Computed values

- ordered Sc0.75Al0.25N in C2/m: PET-OMAD-S (machine-learned potential) energy relative to the P21/m order 13.13 meV/atom
- ScBiS3 in P-1, P-1 order with 58% unlike pairs: SOGGA11-X (remark: doubtful: it includes the strain energy of another functional's geometry) energy relative to the P21/m order 38.43 meV/atom
- Mo2SSe3 in Cm: LDA (remark: doubtful: it includes the strain energy of another functional's geometry) energy relative to the P21/m order 3.672 meV/atom
- AgNCO in Cm: HSE06+D3(BJ) (remark: doubtful: it includes the strain energy of another functional's geometry) energy relative to the P21/m order 36.95 meV/atom
- ZrSeTe in P1: TM (remark: doubtful: it includes the strain energy of another functional's geometry) energy relative to the P21/m order -2.740 meV/atom
- TeAsI in C2: LAK (remark: doubtful: it includes the strain energy of another functional's geometry) energy relative to the P21/m order 85.77 meV/atom
- AuAgS in Ima2, P1 order with 50% unlike pairs: HSE06+D3 (remark: doubtful: the cells may differ in a second way, such as a distortion that only some of them made, so their differences needn't come from the stated change) energy relative to the P21/m order 26.19 meV/atom
- SnCdSTe in R3m: AM05 (remark: doubtful: it includes the strain energy of another functional's geometry) energy relative to the P21/m order 0.412 meV/atom
- SbSeCl in Pm: PET-OMAD-S+D3(BJ) (machine-learned potential) energy relative to the P21/m order 153.3 meV/atom
- SbAsTe3 in Pm, Pm order with 67% unlike pairs: PBEsol energy relative to the P21/m order 3.361 meV/atom